Within LAK on r2SCAN geometries, an O atom (bonded to 1 In and 2 Ga; 3.89 Å from the defect) at an O vacancy (charge 0; the missing O was bonded to 2 In and 1 Zn; nearest metals In at 1.8 Å, Zn at 2.1 Å, In at 2.5 Å, Ga at 3.1 Å and Ga at 3.6 Å) in amorphous InGaZnO4 with a low mass density of 5.24 g cm⁻³ (remark: such values missed their lab check; a learned potential made the glass; the sign means little, as η is near 1) is found to have an electric quadrupole coupling constant C_Q of the O-17 nucleus of -5.07 MHz.